First-principles data

at 0 K, r2SCAN predicts that trigonal bismuth phosphate has a maximum clamped Pockels coefficient r^S of 7.13 pm/V, a maximum clamped EO figure of merit n³r/ε<sub>r</sub> (ε<sub>r</sub> in the field direction) of 1.99 pm/V and a maximum clamped electro-optic figure of merit n³r of 42.7 pm/V. at 0 K, r2SCAN predicts that Cs<sub>2</sub>NO<sub>3</sub>F in Cm has a maximum clamped Pockels coefficient r^S of 2.29 pm/V, a maximum clamped electro-optic figure of merit n³r of 8.0 pm/V and a maximum clamped EO figure of merit n³r/ε<sub>r</sub> (ε<sub>r</sub> in the field direction) of 1.25 pm/V.